With DFT-PBEsol, we obtain for wurtzite GaN with La on 16.7% of the cation sites ((0001) film at 0% biaxial strain, one quasi-random Ga40La8N48 cell) (remark: not checked against measurements) a unit-cell parameter a of 3.316 Å and a c-axis length of 5.328 Å.

With DFT-PBEsol, we obtain for perovskite SrTiO3 with 1 Zr for Ti in 4 formula units ((111) film at +2% biaxial strain, space group P1, pseudocubic axes a ≤ b ≤ c) (remark: not checked against measurements; for one orientation of the dopants) a cell parameter a of 3.970 Å, a unit-cell edge length b of 3.977 Å, a cell length c of 4.003 Å, a V/Z of 63.16 Å3, an average bond angle at anions shared by neighboring octahedra of 165.5 ° and a max. cell-angle deviation from 90° of 1.5 °.

With DFT-r2SCAN, we obtain for B2 ScPt (remark: the lattice has imaginary phonons at 295 K in one or more functionals) an a-axis lattice constant of 3.284 Å. When it is measured, a = 3.268 Å (CsCl type).

Calculations on the (010) 180° domain wall in orthorhombic Pca21 Hf₀.₆₂₅Zr₀.₃₇₅O₂ (with the tetragonal pattern reversed and the polar layers in register, which is locally Pbca, one random arrangement of 168 sites) with r2SCAN+rVV10 yield an a_single-domain of 5.245 Å, a lattice constant b (of a single domain) of 5.035 Å and a c-axis lattice constant of the single-domain state of 5.058 Å.

With DFT (LDA), we obtain for layered hexagonal AlN alloyed with B (8.33% of the cation sublattice), flat layers imposed (clamped to the wurtzite phase's (0001) plane at +3% biaxial strain, one quasi-random Al44B4N48 cell) (remark: not checked against measurements) a unit-cell parameter a of 3.137 Å and a c-axis length of 4.326 Å.

Calculations on wurtzite Al₀.₇₅Sc₀.₂₅N doped with Si (18.8% of cation sites), charge-compensated by cation vacancies (6.25% of cation sites) (stress-free, one quasi-random Al24Sc12Si9N48 cell) with DFT-r2SCAN (remark: not checked against measurements) yield a unit-cell parameter a of 3.228 Å and a c-axis length of 4.863 Å.

Calculations on the Ruddlesden-Popper phase Sr₃Ti₂O₇ ((001) film at -0.5% biaxial strain, space group I4/mmm, the ideal Ruddlesden-Popper cell's axes a ≤ b) with r2SCAN+rVV10 (remark: not checked against measurements) yield a cell parameter a of 3.871 Å, a unit-cell edge length b of 3.871 Å, a cell length c of 20.361 Å, a V/Z of 152.56 Å3 and an average bond angle at anions shared by neighboring octahedra of 178.6 °.

Calculations on polar o-ZrO₂ with 3.12% of the cations replaced by Mg and 1.56% of the O sites left vacant as compensation ((001) film at +3% biaxial strain, one quasi-random Zr31MgO63 cell) with DFT-r2SCAN (remark: not checked against measurements) yield a unit-cell parameter a of 5.435 Å, a cell parameter b of 5.222 Å and a c-axis length of 5.036 Å.

Calculations on wurtzite GaN with In on 33.3% of the cation sites ((0001) film at +1% biaxial strain, one quasi-random Ga32In16N48 cell) with DFT-r2SCAN (remark: not checked against measurements) yield a unit-cell parameter a of 3.337 Å and a c-axis length of 5.329 Å.

Calculations on Al-substituted perovskite SrHfO₃ (1 Al_Hf + 1 H_i per 8 f.u.) (lowest arrangement found, stress-free, space group P1, pseudocubic axes a ≤ b ≤ c) with r2SCAN+rVV10 (remark: not checked against measurements) yield a cell parameter a of 4.017 Å, a unit-cell edge length b of 4.043 Å, a cell length c of 4.079 Å, a V/Z of 66.25 Å3, an average bond angle at anions shared by neighboring octahedra of 160.8 ° and a max. cell-angle deviation from 90° of 0.1 °.

With DFT (LDA), we obtain for rutile TiO2 with 2 Al for Ti and 1 O vacancy in 8 formula units (lowest arrangement found, (101) film clamped to the lattice of RuO2, space group P1, the ideal rutile cell's axes) (remark: not checked against measurements) a cell parameter a of 4.536 Å, a unit-cell edge length b of 4.431 Å, a cell length c of 2.934 Å, a V/Z of 29.48 Å3 and a max. cell-angle deviation from 90° of 1.6 °.

Calculations on the (10-10) 180° domain wall in wurtzite Al₀.₉₁₇Yb₀.₀₈₃N (the zigzag inversion boundary IDB*, one random arrangement of 216 sites) with r2SCAN+rVV10 yield an a_single-domain of 3.157 Å and a c-axis lattice constant of the single-domain state of 5.022 Å.